Computed values

Within DD-PBE0 on HSE06 geometries, a Pt-for-Mg substitution in magnesium oxide MgO (charge 0, spin 1, about Oh symmetry) is found to have a net spin on all the Mg atoms of 0.01 electrons, a net spin on all the O atoms of 0.61 electrons and a net spin on all the Pt atoms of 1.38 electrons.
The Mg-vacancy pair (Mg_Zr–Vac_O) in monoclinic ZrO2 (P21/c) (+1 charge state, spin-1/2, at the O site with 3 Zr neighbors at an average distance of 2.09 Å, near-C1 symmetry) was studied in r²SCAN on HSE06 geometries (remark: this charge is never the stable one), where its net spin on all the Mg atoms equals 0.00 electrons, its net spin on all the O atoms equals 1.03 electrons and its net spin on all the Zr atoms equals -0.03 electrons.